Task: estimate the r²SCAN with HSE06 band edges result for Re on Ga's site in luzonite Ga3AlAs4 (P-43m) (an ordered alloy, in the growth that favours it most, with chemical potentials relative to the elements of 0 eV for Re and -0.75 eV for Ga) (remark: the defect may not keep this charge in a larger cell; not checked against measurements).
Answer: formation energy E_f of the defect with charge +3 for a Fermi level at the top of the valence band 2.85 eV and formation energy E_f of the defect with charge -2 for a Fermi level at the top of the valence band 6.21 eV

Q: What does optB86b-vdW on r²SCAN geometries give for Cd on Ti's site in TiC (Fm-3m) (rich limits set by the pure elements or spontaneous vacancies, ignoring other compounds) (remark: not checked against measurements)?
A: The solution energy of Cd under Ti-rich conditions, relative to bulk Cd is 6.76 eV and the solution energy of Cd under C-rich conditions, relative to bulk Cd is 5.90 eV.